ScPtAl (Pnma) by HSE => density of states within about 0.4 eV of the Fermi level 0.371 states/eV per atom
BaScIrO6 (P312), neutral O vacancy, 27-atom cell, from the pure elements by r²SCAN => formation energy 0.65 eV
intermetallic Sc4Ru3Pd (P4/mmm, no. 123) by HSE => density of states within about 0.4 eV of the Fermi level 0.398 states/eV per atom
MgZn5S3Te3 (P3m1), neutral Zn vacancy (site 2 of 5), 36-atom cell by r²SCAN => mean outward shift of the defect site's first shell of neighbours -0.181 Å, largest shift of a host atom 0.231 Å
Cs2HfBr2Cl3I (Fmm2, no. 42) by DSH => calculated band gap 5.23 eV
Mg9InGa2 (P4/mmm), Ge substituting for Ga, 1 in 8 by HSE => density of states within about 0.4 eV of the Fermi level 0.345 states/eV per atom
lead cadmium sulfide (PbCd3S4) (Pm, no. 6) by MS-PBEl => calculated widest gap near the Fermi level 1.223 eV, calculated gap between filled and empty levels 1.223 eV
IrS2O8 (C2/m, no. 12) by HSE06+D3(BJ) => calculated widest gap near the Fermi level 2.154 eV, calculated gap between filled and empty levels 1.163 eV, largest spin moment on one atom 0.588 μB